When magnesium mercury telluride (Mg2HgTe3) (Cc) is calculated with r2SCAN+rVV10, the volume is 33.8 Å³/atom.

When the (21-30) surface of Lu5NiPb3 (P63/mcm) (no spin) is calculated with r2SCAN+rVV10, the surface energy is 1.30 J/m2.